{"compound": "Ga4Al3As7", "space_group": "R3m", "system": "Cd substitutional on Al (site 2 of 3), on 1 of 9 sublattice sites", "method": "r²SCAN+rVV10", "remark": "doubtful: it includes the strain energy of another functional's geometry", "ΔE_sub [eV]": 1.67}
{"compound": "t-zirconium(IV) oxide", "system": "Sc substitutional on Zr, on 1 of 8 sublattice sites", "method": "WC", "remark": "doubtful: it includes the strain energy of another functional's geometry", "ΔE_sub [eV]": 2.67}